Calculated properties

At the Stillinger-Weber (force field) level, a (010)-oriented HgCd2S2Te surface in Imm2 (12.9 Å slab) shows a surface energy of 0.9 J/m2.